Calculations on Ge₅SSeTe₃ (space group Cm, #8) (under biaxial strain of +2% in the (001) plane) with r2SCAN-L yield an E_strain of 5.948 meV per atom and a mean in-plane stress σ_∥ (positive = tensile) of 1.013 GPa.

Calculations on GeSi₂Sn₃ (space group Imm2, #44) (under biaxial strain of -1.5% in the (001) plane, other dimensions fixed) with GFN1-xTB (tight binding) yield an E_strain of 5.880 meV per atom and a mean in-plane stress σ_∥ (positive = tensile) of -2.340 GPa.